Simulation summary

We ran r2SCAN on Lu substituting for Sc (next to 8 Mg and 6 Sc) in CaMg5Sc4 (P4/mmm) (1 in 16) and found that its density of states within about 0.4 eV of the Fermi energy is 0.947 states/eV per atom. We ran HSE06 on La substituting for Y in Mg2YGe2 (I4/mmm) (1 in 5) and found that its density of states within about 0.4 eV of the Fermi energy is 0.354 states/eV per atom. We ran BEEF-vdW on a Zr_Ti center (next to 4 Co, 6 Ti and 4 W) in Co3WTi4 (P4/mmm) (on 1 of 16 sublattice sites) and found that its density of states within about 0.4 eV of the Fermi energy is 1.064 states/eV per atom. When AlWNb2C2 (P63mc) is calculated with PBEsol, the density of states within about 0.4 eV of the Fermi energy is 0.393 states/eV per atom. When a neutral V_Mg center in Rh3MgB (Amm2) (30-atom host supercell) is calculated with WC, the density of states within about 0.4 eV of the Fermi energy is 0.709 states/eV per atom. We ran PBEsol on La2PAs (P4/mmm) and found that its density of states within about 0.4 eV of the Fermi energy is 0.177 states/eV per atom. When a neutral v_W center (site 2 of 2) in W4VSi10 (Fmmm) (45-atom host supercell) is calculated with r2SCAN+rVV10+SOC, the density of states within about 0.4 eV of the Fermi energy is 0.240 states/eV per atom. We ran HSE06 on a C_Se center in rock-salt scandium monoselenide (Fm-3m) (on 1 of 16 sublattice sites) and found that its density of states within about 0.4 eV of the Fermi energy is 0.489 states/eV per atom. We ran SCAN on A15 Nb3Ge (Pm-3n) and found that its density of states within about 0.4 eV of the Fermi energy is 1.056 states/eV per atom. We ran r2SCAN+rVV10 on an Y_Zr center in C15 Co2Zr (on 1 of 8 sublattice sites) and found that its density of states within about 0.4 eV of the Fermi energy is 1.189 states/eV per atom. We ran r2SCAN+SOC on a neutral Sc vacancy (6-fold site) in Sc3GeN2 (P63/mmc) (36-atom cell) and found that its density of states within about 0.4 eV of the Fermi energy is 0.172 states/eV per atom. When a neutral As_Te center in YAsTe (P4/nmm) (48-atom host supercell) is calculated with r2SCAN (remark: doubtful: the cells may differ in a second way, such as a distortion that only some of them made, so their differences needn't come from the stated change), the density of states within about 0.4 eV of the Fermi energy is 0.283 states/eV per atom.